Computed values

When MgNi3B (No. 221) is calculated with r²SCAN, the formation energy is -0.23 eV/atom.

When AgSb2Sn (No. 99) is calculated with PET-OMat-S (machine-learned potential), the formation energy is 0.17 eV/atom.